First-principles data

crystal	space group	system	functional	remark	result
Mg₃LaRh₈	Cm	neutral Mg-on-Rh antisite (MgRh) (site 4 of 4), cell size N_atoms = 36	r2SCAN meta-GGA	-	DOS near EF (about ±0.4 eV) 0.763 states/eV per atom
ordered Ta₂W₀.₅Mo₀.₅	P4/mmm	-	EAM (force field)	without LO-TO splitting	highest-frequency Γ mode without LO–TO splitting 184 cm^-1